| crystal | system | theory | remark | result |
|---|---|---|---|---|
| oxygen vacancy, low-density amorphous InGaZnO4, 4.75 g/cc | mean across sites | HSE | a learned potential made the glass; not checked against measurements; the RPA puts such levels lower in energy | (0/2+) level's depth below the conduction band minimum 0.45 eV; (+2/0) charge transition level below the conduction band minimum, after any downhill hop in each charge state 0.32 eV; Ec − Et(+2/0), both charges kept at one site 0.52 eV |
| N on O's site in amorphous In2O3 | at an O site originally bonded to In at 2.06 Å, In at 2.13 Å, In at 2.21 Å, In at 2.44 Å | r²SCAN | a learned potential made the glass; not checked against measurements, and a related check on crystals missed; a single hole may be bound too weakly; one site in one model | (−/0) level's depth below the conduction band minimum 0.34 eV; (−/0) level relative to the valence band maximum 0.58 eV |
| F-for-O substitution in amorphous In-Ga oxide with 3 In to every 1 Ga | O site originally coordinated by two Ga at 1.89 and 1.98 Å and two In at 2.15 and 2.45 Å | HSE | a learned potential made the glass; not checked against measurements; one site in one model | (−/+) level's depth below the conduction band minimum -1.59 eV |
| vacant O site in amorphous In–Ga–Zn oxide (In:Ga:Zn = 3:2:1) | independent structural model 4 with 174 atoms | HSE | a learned potential made the glass; not checked against measurements; the RPA puts such levels lower in energy | (+2/0) charge transition level below the conduction band minimum, between the most stable site of each charge state -0.46 eV |
| F on O's site in amorphous In-Ga oxide (In:Ga = 1:5) | at an O site originally bonded to Ga at 1.84 Å, Ga at 1.87 Å, In at 2.09 Å | HSE06 (relaxed in HSE06) | a learned potential made the glass; not checked against measurements; one site in one model; includes a lasting rearrangement of the glass | (−/+) level's depth below the conduction band minimum -0.30 eV |
| vacant O site in amorphous In–Ga–Zn oxide (In:Ga:Zn = 3:1:1) | mean across samples | HSE06 (relaxed in HSE06) | a learned potential made the glass; not checked against measurements; the RPA puts such levels lower in energy; some of its traps are shallow in r2SCAN, and may ionise in a larger cell | (+2/0) charge transition level below the conduction band minimum, between the most stable site of each charge state -0.39 eV |
| isolated Cu adatom on an unsupported hBN monolayer | - | dielectric-dependent range-separated hybrid r²SCAN | the conduction band edge is a weakly bound state; such values missed their lab check | (0/+) level's depth below the conduction band minimum 5.11 eV; (−/0) level's depth below the conduction band minimum 1.67 eV |
| a-In-Ga-Zn-O (In:Ga:Zn = 1:2:1) containing an O_i defect | at a site where it rests at charge 0 as a peroxide ion, with O bonded to Zn at 2.04 Å, Zn at 2.04 Å, Zn at 2.05 Å, and O bonded to Ga at 2.01 Å, In at 2.20 Å | DD-PBE0 | a learned potential made the glass; not checked against measurements, and a related check on crystals missed; a single hole may be bound too weakly; one site in one model | (−/0) level's depth below the conduction band minimum 1.11 eV; (−/0) level relative to the valence band maximum 2.66 eV |
| F-for-O substitution in amorphous In-Zn oxide with 2 In to every 1 Zn | parent site O, CN = 3: Zn (1.90 Å), In (2.05 Å), In (2.08 Å) | r²SCAN | a learned potential made the glass; not checked against measurements; one site in one model; the ion has left its site, so it's more like an interstitial near a neutral vacancy; in a larger cell the conduction band may take its electrons; includes a lasting rearrangement of the glass | (−/+) level's depth below the conduction band minimum -1.11 eV |
| H_i in a-In-Zn-O (In:Zn = 1:5) | independent structural model 3 with 150 atoms | HISS | a learned potential made the glass; not checked against measurements | charge transition level ε(+1/-1) below the CBM using the lowest-energy site of each charge state (-1 state restricted to the hydride) -0.26 eV; (+1/-1) charge transition level below the conduction band minimum, between the most stable site of each charge state -0.17 eV |
| a-In-Ga-Zn-O (In:Ga:Zn = 2:1:3) containing an H_i defect | independent structural model 3 with 162 atoms | HISS | a learned potential made the glass; not checked against measurements | charge transition level ε(+1/-1) below the CBM using the lowest-energy site of each charge state (-1 state restricted to the hydride) -0.60 eV; (+1/-1) charge transition level below the conduction band minimum, between the most stable site of each charge state -0.46 eV |
| Cl-for-O substitution in amorphous In-Ga oxide with 1 In to every 1 Ga | O site originally coordinated by two Ga at 1.98 and 2.04 Å and two In at 2.16 and 2.54 Å | HSE06 (relaxed in HSE06) | a learned potential made the glass; not checked against measurements; one site in one model | (−/+) level's depth below the conduction band minimum -1.14 eV |
| N-for-O substitution in amorphous Ga-Zn oxide with 2 Ga to every 1 Zn | at an O site with original Ga–O bond lengths of 1.86, 1.92 and 2.02 Å | HISS | a learned potential made the glass; not checked against measurements, and a related check on crystals missed; a single hole may be bound too weakly; one site in one model | (−/0) level's depth below the conduction band minimum 1.72 eV; (−/0) level relative to the valence band maximum 1.98 eV |
| a-In-Ga-Zn-O (In:Ga:Zn = 2:1:2) containing an O_i defect | site giving a peroxo group in the 0 state, bound through one O to two Zn at 1.94 and 1.95 Å and through the other to Ga at 1.90 Å and Zn at 2.10 Å | HSE | a learned potential made the glass; not checked against measurements, and a related check on crystals missed; a single hole may be bound too weakly; one site in one model | (−/0) level's depth below the conduction band minimum 0.03 eV; (2−/−) level's depth below the conduction band minimum 1.27 eV; (−/0) level relative to the valence band maximum 2.23 eV; (2−/−) level relative to the valence band maximum 0.99 eV |
| N_O in amorphous In-Ga-Zn-O (In:Ga:Zn = 2:1:1) | parent site O, CN = 3: Ga (1.87 Å), In (2.05 Å), In (2.14 Å) | HISS | a learned potential made the glass; not checked against measurements, and a related check on crystals missed; a single hole may be bound too weakly; one site in one model | (0/+) level's depth below the conduction band minimum 1.95 eV; (−/0) level's depth below the conduction band minimum 0.56 eV; (0/+) level relative to the valence band maximum 1.10 eV; (−/0) level relative to the valence band maximum 2.49 eV |
| an interstitial O2 molecule in amorphous Ga2O3 | mean over sites beside voids | r²SCAN | a learned potential made the glass; not checked against measurements, and a related check on crystals missed | (2−/0) level's depth below the conduction band minimum 0.80 eV; (−/0) level's depth below the conduction band minimum 0.68 eV; (2−/−) level's depth below the conduction band minimum 0.92 eV |
| N_O in amorphous In-Ga-Zn-O (In:Ga:Zn = 5:1:6) | threefold O site in the pristine host, with Ga at 1.83 Å, Zn at 1.90 Å and In at 2.20 Å | HSE | a learned potential made the glass; not checked against measurements, and a related check on crystals missed; a single hole may be bound too weakly; one site in one model | (0/+) level's depth below the conduction band minimum 0.03 eV; (−/0) level's depth below the conduction band minimum -0.04 eV; (0/+) level relative to the valence band maximum 2.00 eV; (−/0) level relative to the valence band maximum 2.07 eV |
| self-trapped holes (a peroxide at charge +2) in amorphous In-Zn oxide (In:Zn = 5:1) | on atoms within a few Å of an O site at the top of the valence band, originally bonded to Zn at 1.87 Å, Zn at 1.88 Å, In at 2.07 Å | HSE | a learned potential made the glass; not checked against measurements, and a related check on crystals missed; a single hole may be bound too weakly; one site in one model | (+/2+) level's depth below the conduction band minimum 0.88 eV; (0/+) level's depth below the conduction band minimum 1.33 eV; (+/2+) level relative to the valence band maximum 1.03 eV; (0/+) level relative to the valence band maximum 0.59 eV |
| N on O's site in amorphous In-Ga-Zn oxide (In:Ga:Zn = 2:2:1) | at an O site originally bonded to In at 2.10 Å, In at 2.11 Å, In at 2.16 Å, In at 2.65 Å | HSE | a learned potential made the glass; not checked against measurements, and a related check on crystals missed; a single hole may be bound too weakly; one site in one model | (0/+) level's depth below the conduction band minimum 0.93 eV; (−/0) level's depth below the conduction band minimum 1.28 eV; (0/+) level relative to the valence band maximum 1.47 eV; (−/0) level relative to the valence band maximum 1.12 eV |
| a-In-Ga-Zn-O (In:Ga:Zn = 1:4:1) containing an O_i defect | at a site where it rests at charge 0 as a peroxide ion, with O bonded to Ga at 1.85 Å, and O bonded to Ga at 1.87 Å, Ga at 2.26 Å | HSE | a learned potential made the glass; not checked against measurements, and a related check on crystals missed; a single hole may be bound too weakly; one site in one model; includes a lasting rearrangement of the glass; a lower form of another sort isn't counted | (−/0) level's depth below the conduction band minimum 0.86 eV; (2−/−) level's depth below the conduction band minimum 1.99 eV; (−/0) level relative to the valence band maximum 1.96 eV; (2−/−) level relative to the valence band maximum 0.83 eV |
| N_O in amorphous In-Ga-Zn-O (In:Ga:Zn = 1:1:4) | at the oxygen site bound to gallium at 1.85 and 1.85 Å and to zinc at 1.92 Å before defect formation | HSE06 (relaxed in HSE06) | a learned potential made the glass; not checked against measurements, and a related check on crystals missed; one site in one model | (0/+) level's depth below the conduction band minimum 1.04 eV; (−/0) level's depth below the conduction band minimum 0.87 eV; (−/+) level relative to the valence band maximum 1.47 eV; (0/+) level relative to the valence band maximum 1.39 eV; (−/0) level relative to the valence band maximum 1.56 eV |
| interstitial O in amorphous In-Ga-Zn oxide (In:Ga:Zn = 5:1:3) | mean over sites | HISS | a learned potential made the glass; not checked against measurements, and a related check on crystals missed | (2−/0) level's depth below the conduction band minimum 1.14 eV; (2−/0) level relative to the valence band maximum 1.91 eV |
| O_i in a-In-Ga-O (In:Ga = 1:2) | site whose relaxed q = 0 state is a peroxy group, bonds in Å: first O to Ga 1.95 and In 2.20, second O to Ga 2.02 and In 2.17 | DD-PBE0 | a learned potential made the glass; not checked against measurements, and a related check on crystals missed; a single hole may be bound too weakly; one site in one model | (−/0) level's depth below the conduction band minimum 1.15 eV; (2−/−) level's depth below the conduction band minimum 1.82 eV; (−/0) level relative to the valence band maximum 2.77 eV; (2−/−) level relative to the valence band maximum 2.11 eV |
| N_O in amorphous In-Ga-Zn-O (In:Ga:Zn = 4:2:3) | mean across sites | HSE | a learned potential made the glass; not checked against measurements, and a related check on crystals missed; a single hole may be bound too weakly | (0/+) level's depth below the conduction band minimum 0.76 eV; (−/0) level's depth below the conduction band minimum 0.71 eV; (0/+) level relative to the valence band maximum 1.44 eV; (−/0) level relative to the valence band maximum 1.49 eV |
| H_i in a-In-Zn-O (In:Zn = 1:2) | independent structural model 3 with 156 atoms | DD-PBE0 | a learned potential made the glass; not checked against measurements | charge transition level ε(+1/-1) below the CBM using the lowest-energy site of each charge state (-1 state restricted to the hydride) -0.78 eV; (+1/-1) charge transition level below the conduction band minimum, between the most stable site of each charge state -0.35 eV |
| N-for-O substitution in amorphous Ga-Zn oxide with 1 Ga to every 2 Zn | on a fourfold-coordinated O site with Zn neighbors at 1.96, 1.97, 1.99 and 2.00 Å in the defect-free host | HSE06 (relaxed in HSE06) | a learned potential made the glass; not checked against measurements, and a related check on crystals missed; one site in one model | (0/+) level's depth below the conduction band minimum 2.01 eV; (−/0) level's depth below the conduction band minimum 1.01 eV; (−/+) level relative to the valence band maximum 1.44 eV; (0/+) level relative to the valence band maximum 0.94 eV; (−/0) level relative to the valence band maximum 1.93 eV |
| N-for-O substitution in amorphous In-Ga oxide with 2 In to every 1 Ga | at the oxygen site bound to gallium at 1.86 and 1.94 Å and to indium at 2.26 Å before defect formation | DD-PBE0 | a learned potential made the glass; not checked against measurements, and a related check on crystals missed; one site in one model | (−/+) level's depth below the conduction band minimum 0.84 eV; (−/+) level relative to the valence band maximum 2.32 eV |
| O_i in a-In-Zn-O (In:Zn = 1:1) | at a site where it rests at charge 0 as a peroxide ion, with O bonded to Zn at 1.94 Å, In at 2.22 Å, Zn at 2.38 Å, and O bonded to Zn at 1.95 Å, In at 2.28 Å, Zn at 2.47 Å | HSE06 (relaxed in HSE06) | a learned potential made the glass; not checked against measurements, and a related check on crystals missed; the RPA puts such levels lower in energy; one site in one model | (2−/0) level's depth below the conduction band minimum 0.55 eV |